(2×1) Si(001) with H termination everywhere else, band of the Si-C stretch of CH3 bonded to Si (mixed with the wag of SiH2 bonded to C and Ge; one mode per cell) at the reacting site after the step SiH3CH3(g) → SiH2CH3* + H* (at the two atoms of one dimer (bare Ge and bare Ge)), lateral cell size 2.4 nm² by PBEsol (remark: not checked against measurements; the product may have lower forms; rough, from few k-points) => IR band intensity per simulation cell (sum over both field directions parallel to the surface) 39 km/mol
wurtzite AlN doped with Sc (41.7% of all cation sites), with the dopants restricted to alternating c-planes, relaxed lattice, Al28Sc20N48 simulation cell by HSE06 (remark: the same calculation in r2SCAN+rVV10 missed its lab check) => thickness-extensional coupling factor squared, k_t² 15.0 %
amorphous In-Ga-Zn oxide (In:Ga:Zn = 1:3:6), H atom (neighbours Ga at 1.69 Å (which has 3 O), Zn at 1.73 Å (2 O); nearest O at 2.72 and 2.74 Å) at an O vacancy holding one H (charge 0; as H on metal; the missing O was bonded to 1 Ga and 3 Zn; nearest metals Zn at 1.8 Å, Ga at 1.9 Å, Zn at 2.2 Å, Zn at 2.7 Å and Zn at 3.5 Å) by HSE06 on r2SCAN geometries (remark: not checked against measurements; a learned potential made the glass; it may ionize in a larger cell; this form is never the stable one in HSE06) => A_iso(¹H) 57.2 MHz, weakest principal hyperfine coupling to the hydrogen-1 nucleus 50.0 MHz, ¹H hyperfine coupling tensor principal component (intermediate in magnitude) 50.7 MHz, principal hyperfine parameter Aii of ¹H (largest in magnitude) 70.9 MHz
Si-H bond cleavage in Si(GeH3)F2-H (SiGe cluster model) by aqueous OH⁻, 1 M etchant, 3 more waters treated explicitly, associative channel by ωB97M-V/SMD//B3LYP-D4 (remark: this method missed its lab check; no saddle was found, so a constrained structure stands in for it) => G_rel of the Si–O bond-forming, H-transfer transition state TS1 (25 °C, zero at separated reactants) 37.4 kJ/mol
clean W(110), reaction [C4H10N]* + HfCp(NMe2)3 → NMe2* + [C4H10N]Hf(C5H5)(NMe2)2 (HfCp(NMe2)3 = (cyclopentadienyl)tris(dimethylamido)hafnium) at a full inhibitor layer of butylamine (bound by BuNH2 → C4H10N* + ½ H2; 6.1 per nm²), less one molecule per cell,, 1.48 nm² supercell, gas pressure 10 Pa by transition-state theory on rev-vdW-DF2//r2SCAN+rVV10 (remark: not checked against measurements; from a constrained structure, not a true saddle; the final products' energy is unknown; with estimated vibrations) => log10 of the net rate per site in s⁻¹ at 150 °C, ignoring competing reactions -97.3, log10 of the net rate per site in s⁻¹ at 250 °C, ignoring competing reactions -80.1, log10 of the net rate per site in s⁻¹ at 350 °C, ignoring competing reactions -68.4
amorphous HfO2 with 6.7 F per nm², top Hf atom (originally bonded to 5 F and 1 O) carrying 4 I (the surface has 4 F fewer), 1.19 nm² cell by r2SCAN+rVV10 (remark: a state may be metastable; one patch of a glass that a learned potential made; the surface is metastable, as it has a lower form) => Bader charge of the Hf atom 2.48 e, total Bader charge of the ligands -2.29 e, Δz(Hf), outward positive 0.51 angstrom, bond length from the Hf atom to its nearest bonded surface atom 1.95 angstrom, residual coordination number of the Hf atom to the surface 3
[Ga(C5H5N)(H2O)5]³⁺ complex in water, octahedral, singlet, ligand bound by 1 ring N; ligand, in any protonation state: pyridine by B3LYP-D4/C-PCM with no outer waters => bond distance d(O–H) for the H with the most positive atomic charge 0.974 angstrom, zero point energy EZP 573.6 kJ/mol, coordination number of Ga 6
β-Si3N4 [P6_3/m], defect pair of antisite silicon on the nitrogen sublattice and aluminum substituting for silicon (SiN–AlSi), charge +2, on the N site with 3 Si at 1.73 Å, atom: Si with 2 N at 1.92 to 1.98 Å and 2 Si at 2.25 to 2.33 Å, part of the defect by HSE06 ΔSCF on r2SCAN geometries (remark: such values missed their lab check; the frozen core may make Si's shifts 10 to 20% too large) => change in silicon 2p binding energy from its perfect-crystal value 0.38 eV